DFT results

According to r2SCAN+rVV10, orthorhombic ordered Cs₀.₅Na₀.₅F [Pnma, no. 62] has a magnetization M of 0.00 μB/atom.